Task: estimate the optB86b-vdW on r²SCAN geometries result for In dissolved in TiRu in Pm3̄m, #221 (rich limits from the elemental reference phases or the onset of spontaneous vacancy formation, neglecting secondary compound phases) (remark: the same calculation in r2SCAN missed its lab check; this route is in doubt).
Answer: equilibrium activation energy for diffusion by the Ru vacancy mechanism, relative to its most stable site (Ru-rich limit) 8.99 eV, equilibrium Ea for Ti-vacancy-assisted diffusion from the ground-state site, Ru-rich 4.59 eV, equilibrium Ea for Ru-vacancy-assisted diffusion from the ground-state site, Ti-rich 5.03 eV and equilibrium activation energy for diffusion by the Ti vacancy mechanism, relative to its most stable site (Ti-rich limit) 6.74 eV

Q: What does r2SCAN give for Pd segregated at the Σ9 (221)[11̄0] symmetric tilt grain boundary in bcc Mo (one segregated atom for every 0.89 nm² of boundary) (remark: only its sign was checked against measurements)?
A: The Rice-Wang change in cleavage work per impurity atom (negative when embrittling), impurity at its minimum-energy site on either cleaved surface is -0.47 eV and the change in the Griffith work of interfacial separation due to the solute (most stable site on either fracture surface) is -0.08 J/m2.

Q: What does r²SCAN+rVV10 on rev-vdW-DF2 geometries give for an ordered monolayer of the carboxylic acid C12H25NO2 (R-COOH → RCOO* + H*, R = 11-aminoundecyl, H* on a surface anion) on unmodified GaN (101̄0) surface (2-molecule cell, 4.06 molecules/nm²) (remark: not checked against measurements)?
A: The energy change per molecule on reaction of the gas with the uncoated surface (negative if energy is released) is -4.26 eV.

Q: What does PBEsol on rescaled r²SCAN geometries give for P trapped at a vacancy in Ta in Im-3m (vacancies in equilibrium, under 1 bar each of PH3 and H2, if no compound forms) (remark: not checked against measurements; beyond the dilute limit, so only a formal value)?
A: The log10 of the phosphorus solubility (atoms per host atom) at 100 °C is 10.6, the log10 of the phosphorus solubility (atoms per host atom) at 400 °C is 6.6 and the log10 of the phosphorus solubility (atoms per host atom) at 800 °C is 5.0.

Task: estimate the r²SCAN+rVV10 result for the reaction Al-O + NH3 → Al-NH2 + H-O of one molecule with one Al-O bond in glassy Al₃O₃N (one typical site, r(Al–O) = 1.77 Å, CN of attacked Al = 3 O + 1 N, CN of leaving O = 3 Al, θ(Al–O–Al) = 112°, 114° from the reacting bond) (remark: a learned potential made the glass; other bonds change too; the attacked bond doesn't fully break; a higher saddle may lie on the way).
Answer: zero-point energy correction to the transition-state energy relative to the free gas and the empty glass 0.12 eV

Task: estimate the DD-PBE0 on HSE06 geometries result for a defect pair of hafnium incorporated on the aluminum sublattice and oxygen incorporated on the nitrogen sublattice in wurtzite AlN in P6₃mc, #186 (charge -1, spin 1/2, about Cs symmetry, nucleus: N with 4 Al at 1.87 to 1.94 Å, 4.12 Å from the atom with the most spin, mean of 2 alike).
Answer: isotropic hyperfine parameter A_iso of ¹⁴N 6.21 MHz, nitrogen-14 anisotropic hyperfine parameter (A∥ − a)/2 0.81 MHz, CQ(¹⁴N) -0.27 MHz and Voronoi spin population of the atom 0.016 electrons

Task: estimate the B2GP-PLYP-D3(BJ)//ωB97X-D3(BJ) result for the gas-phase dissociative electron attachment e⁻ + CrCpF → CrF + Cp⁻ (remark: not checked against measurements).
Answer: thermodynamic threshold energy at 0 K 1.45 eV

Q: What does LDA on r²SCAN+rVV10 geometries give for a ferroelectric Pca2_1 Hf₀.₅Zr₀.₅O₂(001) film sandwiched between W(110) electrodes under short-circuit conditions (N = 8 cation planes, ordered solid solution, bcc W coherently strained to the film, abrupt single-domain slab, P measured from cubic Fm-3m fluorite, one monolayer of Ru in place of the top electrode's first plane, polarized toward the top interface) (remark: the same calculation in HSE06 missed its lab check; an electrode reconstructed)?
A: The φBn at the interface where P points from the electrode into the film is 1.30 eV, the electron barrier Φe at the interface with positive bound polarization charge is 2.12 eV, the Schottky barrier for holes ΦBp (P away from the contact) is 2.71 eV and the p-type Schottky barrier with polarisation pointing towards the interface is 1.89 eV.

Q: What does optB86b-vdW give for a parallel bilayer of H-WTe2 on SnS2 in AbC BcB stacking (sites lettered from the bottom, anions in capitals, strained to a common lattice) (remark: not checked against measurements; rough, as the gap is nearly or fully closed)?
A: The electrostatic potential jump from the vacuum below to the vacuum above is 368.2 mV, the rigid-layer shear mode frequency is 18.5 1/cm and the interlayer breathing mode of rigid layers is 29.3 1/cm.

Task: estimate the r2SCAN result for rhodium diffusion by exchange with a vacancy in Ni₃Si in Pm3̄m, #221 (replacing nickel, with a nickel-site vacancy as its partner).
Answer: rhodium Bader net charge in the minimum-energy state -0.66 e, μ(Rh) in the lowest-energy state 0.05 μB, defect-induced volume change upon relaxation, lowest-energy state 1.1 Å3, d_min(Rh-Si) in the lowest-energy configuration 2.40 Å and d_min(Rh-Ni) in the lowest-energy configuration 2.49 Å

Q: What does r²SCAN molecular dynamics give for the recoil ejection of H from the surface of H-terminated Si(110) (one H per surface Si) after addition of 2.4 HCl per nm² (PKA: outermost H with 1 H–Si bond to the surface, direction: outward normal, cell: 1.25 nm², temperature: 0 K) (remark: not checked against measurements)?
A: The outward kinetic energy of the emitted hydrogen atom far from the surface, estimated for a recoil of 4.033 eV is 0.11 eV and the outward kinetic energy of the emitted hydrogen atom far from the surface, estimated for a recoil of 5.515 eV is 1.67 eV.

Task: estimate the HSE06 (relaxed in HSE06) + transition-state theory with r²SCAN prefactors result for H interstitial in amorphous In-Ga-Zn-O (In:Ga:Zn = 5:1:3) (structure 2, 168 atoms per cell) (remark: a learned potential made the glass; the activation energy is too high, to judge by measurements).
Answer: log10 of the diffusion pre-exponential factor D0 in cm²/s, charge state +1, 100 to 400 °C -0.6

Q: What does HSE06 on r²SCAN+rVV10 geometries give for a freestanding (100)-oriented cubic fluorite CeO₂ (Fm-3m) film 6 cation layers thick (1 × (O → 2 F) per face per cell, cell area 29 Å²) (remark: not checked against measurements; the k-mesh can miss a band edge)?
A: The EA (bulk band edge, mean of both faces) is 5.17 eV.

Task: estimate the rev-vdW-DF2//r²SCAN+rVV10 result for the etch reaction FeF3(s) + HCl(g) → FeF2Cl(g) + HF(g) of FeF₃(s) in R-3c (remark: only r2SCAN+rVV10 has a lab check's verdict).
Answer: overall reaction energy, normalised to the number of atoms removed 1.93 eV

Task: estimate the HSE06 result for an O vacancy with added N near the interface of monoclinic HfO2(001) on amorphous SiO2 (0.6 Å into the amorphous SiO2 from interface 1) (remark: one site in one model; not checked against measurements).
Answer: passivation reaction energy (negative if exothermic) exchanging atoms with N2 molecules (Fermi level at mid-gap of monoclinic HfO2) 2.22 eV and passivation reaction energy (negative if exothermic) from NH3, releasing 3/2 H2 (Fermi level at mid-gap of monoclinic HfO2) 3.34 eV

Q: What does PBEsol ΔSCF on r²SCAN+rVV10 geometries give for a Cl atom (in Cl4Si2; bonded to Si; accepting an H bond from O; one of 3 alike) of the adsorbed product of the step O-H* + O-Si(SiCl3)Cl2* → (O)2Si(SiCl3)Cl* + HCl (earlier: Si2Cl6 binds at O-H and loses Cl as HCl; SiCl3 = trichlorosilyl) on hydroxylated (0001) surface of α-Al₂O₃ with a bridging OH density of 15.3 nm⁻² (surface concentration Γ = 0.73 nm⁻²) (remark: its lab check passed, but had no case like this; the product may have lower forms)?
A: The Cl 2p3/2 core-level binding energy (CLBE, from the surface's pre-adsorption vacuum level, aligned to one measured peak) is 204.34 eV.